Simulation summary

- hexagonal Al<sub>5</sub>C<sub>3</sub>N(0001)/trigonal La<sub>2</sub>O<sub>3</sub>(0001) heterojunction: r²SCAN+rVV10 with HSE06 band edges VBO (Al<sub>5</sub>C<sub>3</sub>N relative to La<sub>2</sub>O<sub>3</sub>) 1.82 eV, CBO (Al<sub>5</sub>C<sub>3</sub>N relative to La<sub>2</sub>O<sub>3</sub>) -1.16 eV
- tetragonal Ag<sub>2</sub>BaGeS<sub>4</sub>(110) covered by cubic Ir(111): r²SCAN+rVV10 (remark: this method failed a lab check: work of separation) W<sub>sep</sub> 1.58 J m-2
- WSi<sub>2</sub>(110)/Si(001) contact with Se dopant atoms on interfacial Si sites, incorporated dose: 1.12x10^14 at/cm2: DFT-r2SCAN (remark: an idealized interface; this method failed its lab check) electron Schottky barrier height 0.51 eV, barrier height for hole injection from the contact 0.27 eV
- Au(111)/WO<sub>3</sub>(010) stack: r²SCAN+rVV10 with HSE06 band edges n-type Schottky barrier height 0.28 eV
- Hf3Ti on amorphous ZrO2: DFT-r2SCAN (remark: a learned potential made the glass) vacuum work function of the separated metal slab 3.592 eV, work of adhesion W<sub>ad</sub> for rigid separation 4.533 J m-2
- cubic ScSe(100) covered by cubic ThN(100): r²SCAN+rVV10 W<sub>sep</sub> 1.08 J m-2, d<sub>min</sub> (film–substrate) 2.20 angstrom, CPD -0.52 eV
- Pm-3m ScAl3(100) on P4/nmm SnO(001): r²SCAN+rVV10 d<sub>min</sub> (film–substrate) 2.77 angstrom, dipole potential step across the interface 0.48 eV
- junction between β-(Al<sub>0.75</sub>Ga<sub>0.25</sub>)<sub>2</sub>O<sub>3</sub> and β-Al<sub>1.5</sub>In<sub>0.25</sub>Ga<sub>0.25</sub>O<sub>3</sub> grown on β-Al<sub>1.5</sub>In<sub>0.25</sub>Ga<sub>0.25</sub>O<sub>3</sub>(001): a dielectric-dependent hybrid with spin–orbit coupling (remark: this method failed a lab check: barrier for holes) VBO (β-(Al0.75Ga0.25)2O3 relative to β-Al1.5In0.25Ga0.25O3) -0.041 eV
- Si→Ga substitution at the CoSi<sub>2</sub>(001)/Si(001) interface (0.5 ML Co model), incorporated dose: 1.69x10^14 at/cm2: DFT-HSE06 (remark: an idealized interface; the same calculation in r2SCAN failed its lab check) electron Schottky barrier height 0.87 eV, barrier height for hole injection from the contact 0.29 eV
- cubic VH<sub>2</sub>(111)/trigonal Ag<sub>2</sub>BaS<sub>2</sub>(0001) interface: r²SCAN+rVV10 with HSE06 band edges (remark: this method failed a lab check: a barrier's change between two metals on one substrate) n-type Schottky barrier height 1.19 eV, p-type Schottky barrier height 0.79 eV
- Ti(0001)/Ni<sub>2</sub>Si(210) stack: r²SCAN+rVV10 (remark: this method failed its lab check) W<sub>sep</sub> 4.67 J m-2, work of adhesion W<sub>ad</sub> (at most 2γ_metal) 4.67 J m-2, θ<sub>c</sub> 20 °
- crystalline V<sub>3</sub>Ir/a-ZrO<sub>2</sub>, with 2 O/nm² at the interface: r²SCAN with HSE06 band edges (remark: a learned potential made the glass; doubtful) p-type Schottky barrier height 3.909 eV
- tetragonal MgF<sub>2</sub>(100)/tetragonal LaOBr(001) heterojunction: r²SCAN+rVV10 with HSE06 band edges VBO (MgF<sub>2</sub> relative to LaOBr) -3.47 eV, CBO (MgF<sub>2</sub> relative to LaOBr) 1.13 eV
- interface between ErSi and 4H-SiC(0001): DFT-r2SCAN specific interface energy γ<sub>i</sub> 2.01 J m-2
- P-31m Ta2N(0001) on P63/mmc Sc2O2S(0001): r²SCAN+rVV10 d<sub>min</sub> (film–substrate) 2.05 angstrom, dipole potential step across the interface 1.45 eV
- I4/mmm MoSi2(101) on F-43m GaSb(110): r²SCAN+rVV10 (remark: this method failed a lab check: work of separation) W<sub>sep</sub> 1.34 J m-2
- junction between InAs<sub>0.125</sub>P<sub>0.75</sub>Sb<sub>0.125</sub> and Hg<sub>0.1875</sub>Zn<sub>0.6875</sub>Mg<sub>0.125</sub>Se grown on InP(110): HSE06 with spin–orbit coupling VBO (InAs<sub>0.125</sub>P<sub>0.75</sub>Sb<sub>0.125</sub> relative to Hg<sub>0.1875</sub>Zn<sub>0.6875</sub>Mg<sub>0.125</sub>Se) 0.798 eV, theoretical energy gap of InAs<sub>0.125</sub>P<sub>0.75</sub>Sb<sub>0.125</sub> 0.847 eV, theoretical energy gap of Hg<sub>0.1875</sub>Zn<sub>0.6875</sub>Mg<sub>0.125</sub>Se 1.587 eV
- hexagonal CrSi<sub>2</sub>(10-10) covered by tetragonal Sn(100): r²SCAN+rVV10 d<sub>min</sub> (film–substrate) 2.59 angstrom
- cubic CuI(110) covered by cubic InP(110): r²SCAN+rVV10 W<sub>sep</sub> 1.07 J m-2, closest approach of atoms across the junction 2.20 angstrom, potential energy step across the interfacial dipole layer 0.04 eV
- cubic Rb<sub>2</sub>S(111)/monoclinic ZnV<sub>2</sub>O<sub>6</sub>(201) heterojunction: r²SCAN+rVV10 with HSE06 band edges VBO (Rb<sub>2</sub>S relative to ZnV<sub>2</sub>O<sub>6</sub>) 2.66 eV, CBO (Rb<sub>2</sub>S relative to ZnV<sub>2</sub>O<sub>6</sub>) 2.04 eV
- interface between Lu<sub>3</sub>Si<sub>5</sub> and Ge(110): r²SCAN with HSE06 band edges n-type Schottky barrier height 0.37 eV, p-type Schottky barrier height 0.29 eV
- P63/mmc MoS2(0001) on P-3m1 MgO2H2(0001): r²SCAN+rVV10 W<sub>sep</sub> 0.32 J m-2, d<sub>min</sub> (film–substrate) 2.79 angstrom, dipole potential step across the interface 0.40 eV
- crystalline Nb/a-Al<sub>2</sub>O<sub>3</sub>, with 2 O/nm² at the interface: DFT-r2SCAN (remark: a learned potential made the glass; this method failed its lab check) eWF 3.891 eV
- fluorite CaF<sub>2</sub>(111)/tetragonal BaTiO<sub>3</sub>(100) heterojunction: r²SCAN+rVV10 with HSE06 band edges VBO (CaF<sub>2</sub> relative to BaTiO<sub>3</sub>) -2.77 eV, CBO (CaF<sub>2</sub> relative to BaTiO<sub>3</sub>) 3.44 eV